DFT results

r2SCAN+rVV10 predicts that the etch step (*NH)(*O)SiF2 + HF(g) → (*O)SiF3···*NH2 (HF adding across the Si-N back bond; once the site has reacted with 1 HF) on amorphous Si2N2O with 1.7 NH2, 3.4 OH and 3.4 NH per nm² (at the Si that starts bonded to F at 1.58, F at 1.60, O at 1.62 and N at 1.68 Å, 1.18 nm² cell) (remark: one patch of a glass that a learned potential made; one site of one small amorphous model; the surface is metastable, as it has a lower form) has a Si-F distance at the transition state (a bond that the reaction forms) of 2.18 Å, a N-H distance at the transition state (a bond that the reaction forms) of 1.30 Å, a fluorine–hydrogen separation in the transition state for the bond that breaks of 1.13 Å and a lower limit on the imaginary-mode frequency ν_i at the saddle point of 537 cm-1.
r2SCAN+rVV10 predicts that the reaction Hf(NMe2)4 → HfC8H24N4(H)* (in which the surface's O-H bond parts, with what it took from the surface in brackets; Hf(NMe2)4 = tetrakis(dimethylamido)hafnium) at a full inhibitor layer of hexafluoroacetylacetone (enol) (bound by Hhfac + OH* → C5HO2F6* + H2O; 2.5 per nm²) on amorphous HfO2 with 6.7×10¹⁴ OH/cm² (simulation cell cross-section 1.19 nm²) (remark: an unconfirmed saddle; one patch of a glass that a learned potential made) has an interatomic distance between the reacting nitrogen and hydrogen atoms at the transition state of 1.31 Å and an interatomic distance between the reacting oxygen and hydrogen atoms at the transition state of 1.23 Å.
optB88-vdW//rev-vdW-DF2 predicts that Cl loss from SiClN(C(CH3)(NCH3))(CH3)* to give SiN(C(CH3)(NCH3))(CH3)* + Cl* on the Ru/Si-terminated (110) facet of RuSi (CsCl prototype) (remark: the same calculation in rev-vdW-DF2 missed its lab check; the surface itself rearranges) has an E_TS − E_IS, with the adsorbed reactant as initial state of 1.04 eV.
PBEsol predicts that rutile TiO2 with 1 Ti replaced by Sc and 1 by V in a supercell of 8 formula units (relaxed to zero stress, lowest-energy configuration sampled, SG P1) (remark: not checked against measurements) has a lowest non-acoustic phonon frequency at the gamma point (24-atom cell, LO-TO splitting omitted) of 96 cm-1 and an ω_max(Γ) (optical modes, 24-atom cell, no LO-TO splitting) of 825 cm-1.
HSE06 gives the C_O defect in monoclinic zirconia (charge +3, spin 1/2, on the O site with 3 Zr at a mean 2.09 Å, about C1 symmetry, nucleus: C with 2 O at 1.38 to 1.39 Å and 3 Zr at 2.33 to 2.64 Å, part of the defect and with the most spin) a principal ¹³C hyperfine coupling constant of smallest magnitude of 31.7 MHz, an intermediate-magnitude principal value of the ¹³C hyperfine tensor of 33.8 MHz, a largest-magnitude principal component of the carbon-13 HFC tensor of 201 MHz and a core spin-polarisation contribution to the ¹³C Fermi contact term of -61.8 MHz.
LDA on r2SCAN+rVV10 geometries predicts that a freestanding (010)-oriented nonpolar Pbcn Hf0.5Zr0.5O2 thin film with a thickness of 6 cation layers (indexing cell: 4.9 × 5.7 × 5.2 Å, cation order: alternating Hf/Zr planes, H2O coverage: 1 per 26 Å² cell on each face) (remark: not checked against measurements; it may have no barrier to the lower form; sensitive to the arrangement of H; only metastable) has an absolute vacuum-level difference between the two surfaces of 0.41 eV.
r2SCAN+rVV10//rev-vdW-DF2 predicts that the SiCl3F* → SiCl2F* + Cl* step on the Si-terminated PtSi(011) slab (axes b < a < c) (remark: not checked against measurements) has a surface reaction energy ΔE, each adsorbate in its own cell of -1.62 eV.
rev-vdW-DF2//r2SCAN+rVV10 gives initially clean Ge(100)-p(2×2) with buckled dimers after adsorption of 7.8 H atoms per nm² (1.28 nm^2 surface supercell) (remark: a rebuilt layer, which a real surface needn't reach; r2SCAN+rVV10 missed its lab check on level shifts) a ΔV_vac relative to the unmodified surface, referenced to the bulk-like potential in the slab interior of -0.07 eV.
r2SCAN-D4//ωB97X-D3(BJ) predicts that the gas-phase ligand exchange Al(C2H5)3 + AlH3 → AlH(C2H5)2 + AlH2(C2H5) (remark: not checked against measurements) has a Δ_rH(298 K) of -0.5 kJ mol⁻¹.
RPBE//r2SCAN+rVV10 predicts that the reaction SiH4(g) → SiH3* + H* (dissociative adsorption) at the two atoms of one dimer (bare Si and bare Si) on clean Si0.5Ge0.5(001)-2×1, strained to the lattice of Si (−2.0%) (2.36 nm² cell) (remark: r2SCAN+rVV10 missed its lab check on barriers; one random arrangement of the alloy) has an activation energy with respect to the adsorbed reactant of 0.27 eV, a ΔE‡ measured from the infinitely separated reactants of 0.42 eV, a reverse barrier of 1.98 eV and a max(E_j − E_i) over all states i and later states j of the reaction path of 0.42 eV.
r2SCAN+rVV10//rev-vdW-DF2 predicts that *Mo(NH)I3 + *H → *Mo(NH)I2 + *HI over Mo/N-terminated β-phase Mo2N(001) (remark: the same calculation in rev-vdW-DF2 missed its lab check; the program warned about an electronic state; close to its periodic image, so may depend on the cell's size; only an estimate, as no saddle converged) has an E_TS − E_IS, with the reactants adsorbed separately as the initial state of 2.48 eV.
HSE06 on r2SCAN geometries gives an O atom (bonded to 3 Ga at 1.88 to 1.98 Å) in amorphous oxide with a metal composition of In:Ga:Zn = 2:2:1 (pristine, quenched model 2) (remark: such values missed their lab check; a learned potential made the glass) a ¹⁷O NMR quadrupolar coupling parameter C_Q of 4.86 MHz.
r2SCAN+rVV10 gives the reaction Pt(MeCp)Me3 → Pt(MeCp)Me2* + Me* (dissociative adsorption) on Ru(0001) with O adatoms occupying one in four hcp hollows in a (2×2) array (periodic surface cell, 1.01 nm²) (remark: not checked against measurements) an energy of adsorption before reaction, with negative values for bound states of -1.28 eV, a reaction energy from separated reactants to product of -1.25 eV and a reaction energy relative to the separated reactants, product at the best site found of -2.13 eV.
ωB97M-V//ωB97X-D3(BJ) predicts that the gas-phase dissociation Ru(chd)(CO) → Ru(CO) + chd (chd: 1,3-cyclohexadiene) (remark: not checked against measurements) has a D_0 of 2.47 eV.
transition-state theory on rev-vdW-DF2//r2SCAN+rVV10 gives the reaction Mo(CO)6 → Mo(CO)5* + CO* at a full inhibitor layer of C6H6 (bound by C6H6 → C6H5* + ½ H2; 2.6 per nm²), less one molecule per cell, on clean Mo(110) (1.54 nm² supercell, gas pressure 10 Pa) (remark: not checked against measurements; no saddle was found; the products lie above the transition state; with estimated vibrations) a lg(r_f / s⁻¹) per site, reverse reaction excluded, T = 250 °C of 4.2.
HSE06 predicts that the v_N-Ge_Si associate in β-silicon nitride (charge -2, spin 1/2, on the N site with 3 Si at a mean 1.74 Å, about Cs symmetry, nucleus: Ge with 3 N at 2.01 to 2.15 Å and 2 Si at 2.43 Å, part of the defect and with the most spin) (remark: the isotropic part lacks core polarization) has an isotropic hyperfine coupling A_iso of the ⁷³Ge nucleus of -527 MHz and a uniaxial part (A∥ − A_iso)/2 of the Ge-73 hyperfine tensor of -10.4 MHz.